free-standing rock-salt (Fm-3m) GaN(110) slab with 5 cation layers, bare; PBEsol on r²SCAN+rVV10 geometries (remark: not checked against measurements); energy of the crystal that it was cut from relative to the bulk wurtzite (P63mc) phase: 873.2 meV per cation
free-standing rock-salt (Fm-3m) ZnO(110) slab with 5 cation layers, bare; one-shot HSE06 on r²SCAN+rVV10 orbitals and geometries (remark: not checked against measurements); energy of the crystal that it was cut from relative to the bulk wurtzite (P63mc) phase: 256.7 meV per cation
free-standing (100) film of 2 cation layers cut from body-centred tetragonal (P42/mnm) AlN, indexed on a 5.3 × 5.3 × 3.1 Å cell, bare; HSE06 on r²SCAN+rVV10 geometries (remark: not checked against measurements); energy of the crystal that it was cut from relative to the bulk wurtzite (P63mc) phase: 66.8 meV per cation